GGA-PBEsol gives a (1 1 0) slab of TiCoBi intermetallic (F-43m) (4.2 Å thin film) an E_surf of 1.45 J/m^2.
rigid-ion Morse (force field) predicts that a (0 0 1) slab of SOD-magnesia (9.4 Å thin film) has an E_surf of 1.57 J/m^2. As measured, MgO (rock-salt, Fm-3m) has a surface energy of 1.15 J/m² ((001) face).
GGA-PBE gives a (1 0 0) slab of NiFe intermetallic (C2/m) (4.1 Å thin film) an E_surf of 2.00 J/m^2.
SevenNet-l3i5 (machine-learned potential) gives a (10-10) slab of Cr2C (dichromium carbide) (P-3m1) (9.7 Å thin film) an E_surf of 2.92 J/m^2.
GGA-PBEsol predicts that a (0 0 1) slab of hafnium vanadium selenide HfVSe4 (P21/c) (8.9 Å thin film) has an E_surf of 0.69 J/m^2.
SevenNet-l3i5+D3(BJ) (machine-learned potential) gives a (1 0 0) slab of stishovite (silicon dioxide) (P42/mnm) (18.9 Å thin film) an E_surf of 1.55 J/m^2. When SiO2 (amorphous) is measured, the mean surface energy is 0.27 J/m² (surface enthalpy).
PET-OMAD-S (machine-learned potential) gives a (1 1 0) slab of hafnium zirconium nitride HfZr2N3 (I4/mmm) (6.8 Å thin film) an E_surf of 1.43 J/m^2.
PET-OMAD-S (machine-learned potential) predicts that a (0 1 0) slab of yttrium scandium nitride YSc4N5 (Immm) (4.6 Å thin film) has an E_surf of 1.19 J/m^2.